First-principles data

- K2Mg[B6O7(OH)6]2·4H2O (#2): r²SCAN + spin-orbit coupling VB spin splitting 0.00 meV, valence-band spin-splitting strength α_v 0.00 eV Å, conduction-band spin splitting 0.00 meV, linear spin-splitting coefficient of the conduction band 0.00 eV Å